First-principles data

[HSE06 hybrid DFT] MgCd2Zn2O5 in R3m, -1% biaxial strain in the (10-10) plane: strain perpendicular to the (10-10) plane = 1.151 %
[HSE06 hybrid DFT] GaIn2Y2N5 in R-3m, rhombohedral, ε_biax = -1.5% in the (10-10) plane: strain perpendicular to the (10-10) plane = 1.444 %
[r2SCAN meta-GGA] ReB2 in R-3m, rhombohedral, ε_biax = -0.8% in the (10-10) plane: strain perpendicular to the (10-10) plane = 0.493 %
[HSE06 hybrid DFT] CuLuO2 in R-3m, rhombohedral, ε_biax = -1% in the (10-10) plane: strain perpendicular to the (10-10) plane = 0.792 %
[r2SCAN meta-GGA] ZnK4Sb2 in R-3m, rhombohedral, ε_biax = +2% in the (10-10) plane: strain perpendicular to the (10-10) plane = -1.041 %
[r2SCAN meta-GGA] rhombohedral Al4C3, ε_biax = -2% in the (10-10) plane: strain perpendicular to the (10-10) plane = 1.058 %
[HSE06 hybrid DFT] CrAuS2 in R-3m, rhombohedral, ε_biax = +1% in the (10-10) plane: strain perpendicular to the (10-10) plane = -0.906 %
[HSE06 hybrid DFT] CdZn4SeTe4 in R3m, -2.4% biaxial strain in the (10-10) plane: strain perpendicular to the (10-10) plane = 2.035 %
[r2SCAN meta-GGA] palmierite-type V2Sr3O8, ε_biax = +1.5% in the (10-10) plane: strain perpendicular to the (10-10) plane = -1.414 %
[r2SCAN meta-GGA] ordered Ga0.5Al0.5N in R3m, rhombohedral, ε_biax = -1% in the (10-10) plane: strain perpendicular to the (10-10) plane = 0.623 %
[r2SCAN meta-GGA] Hg3CdMgS5 in R3m, rhombohedral, ε_biax = -3% in the (10-10) plane: strain perpendicular to the (10-10) plane = 3.461 %
[r2SCAN meta-GGA] GeSb2Se2Te2 in R-3m, rhombohedral, ε_biax = +1% in the (10-10) plane: strain perpendicular to the (10-10) plane = -0.793 %
[r2SCAN meta-GGA] delafossite AlCuO2 in R-3m, rhombohedral, ε_biax = +0.5% in the (10-10) plane: strain perpendicular to the (10-10) plane = -0.264 %
[r2SCAN meta-GGA] MgPb3Se2Te2 in R3m, rhombohedral, ε_biax = -1% in the (10-10) plane: strain perpendicular to the (10-10) plane = 0.940 %
[r2SCAN meta-GGA] CdHgSTe in R3m, -2.4% biaxial strain in the (10-10) plane: strain perpendicular to the (10-10) plane = 2.694 %
[r2SCAN meta-GGA] Al2ScYN4 in R3m, rhombohedral, ε_biax = -0.8% in the (10-10) plane: strain perpendicular to the (10-10) plane = 0.552 %
[r2SCAN meta-GGA] ordered Mg0.4Cd0.6S in R-3m, rhombohedral, ε_biax = +2% in the (10-10) plane: strain perpendicular to the (10-10) plane = -1.403 %
[r2SCAN meta-GGA] InAl4N2P3 in R3m, +2% biaxial strain in the (10-10) plane: strain perpendicular to the (10-10) plane = -1.474 %